Calculated properties

Compound; System; Theory; Remark; Result
gas-phase oxygen transfer Ru(CH3)Cp(CO) + N2O → RuO(CH3)Cp(CO) + N2; -; PW6B95-D3(BJ)//ωB97X-D3(BJ); "the same calculation in ωB97M-V missed its lab check on activation energies; one step's saddle wasn't found in DFT; a far lower saddle may exist"; enthalpy change from the isolated reactants to the transition state of step 1 of 2 on the S = 1 surface at 298 K 129.6 kJ mol⁻¹
bare β-Mo2N(001); ordered monolayer of the carboxylic acid C19H38O2 (R-COOH → RCOO* + ½ H2, R = octadecyl), 3.69 molecules per nm², 2 per cell; BEEF-vdW on rev-vdW-DF2 geometries; "not checked against measurements; r2SCAN+rVV10's magnetism here may be an artefact; the uncoated surface has a lower, rebuilt form"; grafting energy per molecule from the vapour onto the ungrafted surface (favourable when negative) -3.32 eV